[GW (G₀W₀@r²SCAN)] Pb2YSbO6 (space group Fm-3m), on the lattice of Ba2YSbO6: strong-absorption onset (α = 10 μm⁻¹) = 3.808 eV, reflectance at 589 nm = 17.96 %, n(589 nm) = 2.471, extinction coefficient at 589 nm = 0.000, n(193 nm) = 2.019, extinction coefficient at 193 nm = 1.813
[r²SCAN] KNaLiCu3P2 (space group R3m, No. 160): strong-absorption onset (α = 10 μm⁻¹) = 1.360 eV, n(589 nm) = 2.793, n(193 nm) = 1.509, extinction coefficient at 193 nm = 1.518
[rev-vdW-DF2] Pb2HgO2Cl2 (space group C2/m, No. 12), +2.4% biaxial strain in the (010) plane, other dimensions held: strong-absorption onset (α = 10 μm⁻¹) = 3.077 eV, reflectance at 589 nm = 19.27 %, n(589 nm) = 2.564, extinction coefficient at 589 nm = 0.000, n(193 nm) = 2.106, extinction coefficient at 193 nm = 1.648
[PBEsol] Li4SnSiS6 (space group P1, No. 1), +4.5% uniaxial strain along [100], other dimensions held: strong-absorption onset (α = 10 μm⁻¹) = 2.580 eV, reflectance at 589 nm = 19.93 %, n(589 nm) = 2.613, extinction coefficient at 589 nm = 0.001, n(193 nm) = 2.132, extinction coefficient at 193 nm = 1.419
[HSE06] ScPbIO6 (space group P312, No. 149): strong-absorption onset (α = 10 μm⁻¹) = 4.072 eV, reflectance at 589 nm = 11.59 %, n(589 nm) = 2.033, extinction coefficient at 589 nm = 0.000, n(193 nm) = 2.455, extinction coefficient at 193 nm = 0.776
[HSE06] SnZn6S7 (space group R3m): strong-absorption onset (α = 10 μm⁻¹) = 3.535 eV, reflectance at 589 nm = 19.37 %, n(589 nm) = 2.572, extinction coefficient at 589 nm = 0.034, n(193 nm) = 2.990, extinction coefficient at 193 nm = 1.305
[rev-vdW-DF2] HAlS2 (space group Pmn21, No. 31): strong-absorption onset (α = 10 μm⁻¹) = 4.220 eV, n(193 nm) = 2.613, extinction coefficient at 193 nm = 1.738
[HSE06] BaHfP2O8 (space group P-3m1, No. 164): strong-absorption onset (α = 10 μm⁻¹) = 7.067 eV, reflectance at 589 nm = 6.125 %, n(589 nm) = 1.658, extinction coefficient at 589 nm = 0.000, n(193 nm) = 1.950, extinction coefficient at 193 nm = 0.028
[HSE06] gamma-TeO2, +2% uniaxial strain along [001]: strong-absorption onset (α = 10 μm⁻¹) = 4.718 eV, reflectance at 589 nm = 11.52 %, n(589 nm) = 2.027, extinction coefficient at 589 nm = 0.000, n(193 nm) = 2.179, extinction coefficient at 193 nm = 0.943; vs experiment: unstrained TeO2 (amorphous): refractive index = 2.184 (at 633 nm)
[PBEsol] Sr2Ca2AsBiO (space group I4mm, No. 107), +3% biaxial strain in the (110) plane, other dimensions held: strong-absorption onset (α = 10 μm⁻¹) = 1.797 eV, reflectance at 589 nm = 36.07 %, n(589 nm) = 3.764, n(193 nm) = 1.046, extinction coefficient at 193 nm = 1.718
[HSE06] CdSc2SnO6 (space group R3, No. 146), -0.5% uniaxial strain along [0001]: strong-absorption onset (α = 10 μm⁻¹) = 5.298 eV, reflectance at 589 nm = 11.22 %, n(589 nm) = 2.007, extinction coefficient at 589 nm = 0.000, n(193 nm) = 2.607, extinction coefficient at 193 nm = 0.511
[PBEsol] Na2SnSeTe (space group P21/m, No. 11) (remark: doubtful): strong-absorption onset (α = 10 μm⁻¹) = 1.378 eV, reflectance at 589 nm = 26.67 %
[r²SCAN] LaSc3O6 (space group R-3, No. 148): strong-absorption onset (α = 10 μm⁻¹) = 4.837 eV, reflectance at 589 nm = 12.55 %, n(589 nm) = 2.097, extinction coefficient at 589 nm = 0.000, n(193 nm) = 2.431, extinction coefficient at 193 nm = 1.090
[DD-RSH-CAM] Bi2LaGaO6 (space group R3): strong-absorption onset (α = 10 μm⁻¹) = 4.849 eV, reflectance at 589 nm = 14.94 %, n(589 nm) = 2.260, extinction coefficient at 589 nm = 0.000, n(193 nm) = 2.899, extinction coefficient at 193 nm = 1.274
[r²SCAN] ZnHF (space group Pmn21, No. 31): strong-absorption onset (α = 10 μm⁻¹) = 3.714 eV, reflectance at 589 nm = 12.31 %, n(589 nm) = 2.081, extinction coefficient at 589 nm = 0.000, n(193 nm) = 1.673, extinction coefficient at 193 nm = 0.727
[PBE0] CaSiF6 (space group R-3, No. 148), -2% uniaxial strain along [0001]: strong-absorption onset (α = 10 μm⁻¹) = 11.49 eV, reflectance at 589 nm = 2.087 %, n(589 nm) = 1.338, extinction coefficient at 589 nm = 0.000, n(193 nm) = 1.377, extinction coefficient at 193 nm = 0.000
[MN15-L] Y6WO12 (space group R-3, No. 148), at 12 GPa: strong-absorption onset (α = 10 μm⁻¹) = 4.412 eV, reflectance at 589 nm = 12.95 %, n(589 nm) = 2.124, extinction coefficient at 589 nm = 0.000, n(193 nm) = 2.130, extinction coefficient at 193 nm = 0.421
[mBJ] Cd5S4Se (space group I4/m, No. 87), +2% uniaxial strain along [001], other dimensions held: strong-absorption onset (α = 10 μm⁻¹) = 3.310 eV, reflectance at 589 nm = 21.66 %, n(589 nm) = 2.741, extinction coefficient at 589 nm = 0.002, n(193 nm) = 1.754, extinction coefficient at 193 nm = 1.733
[ωB97X] Cu4CdHgBr8 (space group Amm2, No. 38): strong-absorption onset (α = 10 μm⁻¹) = 6.404 eV, reflectance at 589 nm = 7.777 %, n(589 nm) = 1.773, extinction coefficient at 589 nm = 0.000, n(193 nm) = 2.334, extinction coefficient at 193 nm = 0.166
[HSE06] Y3AsS3 (space group Cm), on the lattice of In3AsS3: strong-absorption onset (α = 10 μm⁻¹) = 2.891 eV, reflectance at 589 nm = 19.44 %, n(589 nm) = 2.577, extinction coefficient at 589 nm = 0.000, n(193 nm) = 2.025, extinction coefficient at 193 nm = 1.533
[DD-RSH-CAM] SnSi5N8 (space group Pm), +4.5% shear strain between [010] and [001] (remark: doubtful: differences from other cells or methods may come from unequal k-meshes, smearings or other settings): strong-absorption onset (α = 10 μm⁻¹) = 6.448 eV
[MS2] HfO2 (space group Pa-3, No. 205), on the lattice of PtO2: strong-absorption onset (α = 10 μm⁻¹) = 5.414 eV, reflectance at 589 nm = 15.59 %, n(589 nm) = 2.305, extinction coefficient at 589 nm = 0.000, n(193 nm) = 3.097, extinction coefficient at 193 nm = 1.368; vs experiment: unstrained HfO2 (phase not stated): refractive index = 1.95 (infrared)
[r²SCAN] AgAlGeS4 (space group I-4, No. 82), +2% uniaxial strain along [001]: strong-absorption onset (α = 10 μm⁻¹) = 3.050 eV, reflectance at 589 nm = 19.39 %, n(589 nm) = 2.574, extinction coefficient at 589 nm = 0.000, n(193 nm) = 2.280, extinction coefficient at 193 nm = 1.466
[HSE03] Gd2TaNbO8 (space group P2, No. 3): strong-absorption onset (α = 10 μm⁻¹) = 5.641 eV, reflectance at 589 nm = 14.06 %, n(589 nm) = 2.200, extinction coefficient at 589 nm = 0.000, n(193 nm) = 2.948, extinction coefficient at 193 nm = 0.802